DFT results

Y4HfN5 (space group I4/m), S substituting for N (next to 2 Hf and 4 Y), 1 in 15; hybrid DFT (HSE06); density of states within about 0.4 eV of the Fermi level 0.145 states/eV per atom